| Crystal | System | Method | Remark | Result |
|---|---|---|---|---|
| Al vacancy near the interface of a SiO2 layer on the polar faces of Al0.25Ga0.75N | 0.6 Å into the Al0.25Ga0.75N from interface 1, the metal face, (0001), of Al0.25Ga0.75N against SiO2, at a site bonded to 3 N + 1 O | HSE | one site in one model; one charge is only metastable; the defect moves or rebonds away from this site; includes a wider rearrangement of the stack; not converged with the cell's size; this method missed its lab check | transition level above valence band of Al0.25Ga0.75N (+4/+3) -0.05 eV; transition level below conduction band of Al0.25Ga0.75N (+4/+3) 3.77 eV; transition level above valence band of amorphous SiO2 (+4/+3) 0.93 eV; transition level below conduction band of amorphous SiO2 (+4/+3) 6.54 eV |
| N at the O site near the Al0.25Ga0.75N(0001) interface with Al2O3 on top | a-Al2O3 on Ga-face Al0.25Ga0.75N(0001), interface 1, 0.7 Å into the a-Al2O3, 2 Al + 1 Ga neighbours | r²SCAN | one site in one model; the glass itself may hold the carrier; the same calculation in HSE06 missed its lab check | transition level above valence band of Al0.25Ga0.75N (+2/+1) 0.04 eV; transition level above valence band of Al0.25Ga0.75N (+1/0) 0.61 eV |